First-principles data

DFT (r2SCAN) gives Rh4Mn3Mg (space group No. 47) a field gradient Vzz (Mg) of -0.08 ×10²¹ V/m², a field gradient's asymmetry (Mg) of 0.18, a quadrupole coupling size (Mg) of 0.365 MHz and a highest NQR line (Mg) of 0.109 MHz.
DFT (r2SCAN) gives Pd14RhSb (space group No. 38) a states at the Fermi level of 1.20 per eV per atom.